First-principles data

Formula; Symmetry; Functional; Reflectance (λ = 450 nm) [%]; Reflectance (λ = 550 nm) [%]; Reflectance (λ = 633 nm) [%]; Reflectance (λ = 650 nm) [%]
monoclinic intermetallic La₃Au₂Ga₄; #12; DFT (r2SCAN); 52; 55; 59; 59